Calculated properties

| Formula | Space group | Case | Method | Remark | Result |
|---|---|---|---|---|---|
| orthorhombic PTaO4 | Amm2 | - | sX-LDA | - | calculated energy gap 2.56 eV |
| Li4AgCl5 | R3m | - | DFT-PBEsol | - | bulk modulus B0 26 GPa |
| orthorhombic K2Ag2TiSe4 | C222 | - | hybrid DFT (HSE06) | - | electron band mass 0.83 m_0 |
| C49 hafnium disilicide | - | external pressure of 16 GPa | LDA (VWN) | - | density of states within about 0.2 eV of the Fermi energy 0.187 states/eV per atom |
| orthorhombic TiV6Ga | Amm2 | - | DFT (r2SCAN) | - | ρ 6.347 g/cm3; avg. NN distance rNN 2.547 angstrom; lattice constant a 3.067 angstrom; lattice parameter b 8.392 angstrom; c lattice constant 8.604 angstrom; mean V-site bond distance (CN = 14) 2.785 angstrom |
| cubic PdAlSb | F-43m | in the unit cell of NiAlSb | optPBE-vdW | - | lowest zone-centre optic mode frequency (negative when imaginary) 205.4 cm⁻¹ |
| monoclinic Mo2InGaO6 | Pm | - | DFT-PBEsol | - | lowest zone-centre optic mode frequency (negative when imaginary) 26.99 cm⁻¹ |
| rhombohedral LaNiCu2 | R3m | - | WC | - | density of states within about 0.2 eV of the Fermi energy 0.523 states/eV per atom; Fermi-surface average of vF 3.680 10⁵ m/s |
| hexagonal SrAgSn | P6_3/mmc | - | r2SCAN+SOC | doubtful: it relaxed to a cell whose proportions differ from the given one's by over 8%; without LO-TO splitting | top zone-centre optical mode 154 cm⁻¹ |
| cubic CaGeF6 | Fm-3m | external pressure of 4 GPa | DFT (r2SCAN) | without LO-TO splitting | top zone-centre optical mode 715 cm⁻¹ |
| triclinic Cu2TeI3Br3 | P1 | - | rVV10 | - | Voigt–Reuss–Hill shear modulus 7.58 GPa; aggregate Young's modulus Y (VRH) 20.07 GPa; ω_max(Γ) of the simulation cell 192.4 cm⁻¹; ΔE_mix vs. R-3 Cu2TeBr6 and R-3 Cu2TeI6 3.443 meV per atom; Voigt-Reuss-Hill Poisson ratio ν_VRH 0.325 |
| VMoIr6 | Fm-3m | - | DFT (r2SCAN) | - | bulk modulus B0 356 GPa |
| rock-salt hafnium(IV) carbide | Fm-3m | under biaxial strain of +3% in the (111) plane | DFT-PBEsol | - | density of states within about 0.2 eV of the Fermi energy 0.152 states/eV per atom; Fermi-surface average of vF 5.803 10⁵ m/s; ΔE vs. the undeformed cell 35.16 meV per atom; average of the two in-plane principal stresses (tension taken as positive) 14.62 GPa |
| tetragonal Zr5Ru3 | P4/mmm | - | DFT-PBEsol | - | density of states within about 0.2 eV of the Fermi energy 0.708 states/eV per atom |
| rhombohedral RbRhSe2 | R3m | in the unit cell of RbRhS2 | DD-r2SCANH | - | calculated energy gap 1.72 eV |
| Cs2KInBr2Cl2 | P2/m | - | DFT-PBEsol | - | bulk modulus B0 16 GPa |